Simulation summary

[hybrid DFT (HSE06)] BiSbNb2O8 (space group Cm): theoretical band-gap energy = 3.30 eV
[DFT (PBEsol)] Pb6S2SeTe3 (space group C2/m, monoclinic) (remark: doubtful): electron effective mass = 0.12 m_0
[DFT (PBEsol)] HfIr4Ti3Y2 (space group C222, orthorhombic), +0.8% [100] uniaxial strain: lowest optical phonon frequency at Γ (imaginary shown as negative) = 65.15 cm⁻¹
[DFT-LDA] InB5P6 (space group R3): volume per atom = 13.2 Å3/atom